First-principles data

Crystal  System  Theory  Remark  Result
O vacancy near the o-Hf0.5Zr0.5O2(100)/a-Al2O3 interface  2.3 Å into the amorphous Al2O3 from interface 1, total charge 0, reaction: the O vacancy + H2 → 2 H on its cations  HISS  one path at one site in one model; not checked against measurements  Ea,fwd 0.96 eV; barrier height for the reverse reaction 2.26 eV; energy of the final state relative to the initial state -1.30 eV
intermediate in the aqueous cleavage of the Si-O bond of Si(OH)F2-OH by HO2⁻ (keeping its O-O bond)  3 further explicit waters, etchant at 1 mol/L, associative path; at this point: adduct  ωB97M-V/SMD//B3LYP-D4  -  Si–O(leaving group) Wiberg bond index 0.70; q_IAO(central Si) 1.95 e; leaving-oxygen IAO charge -0.93 e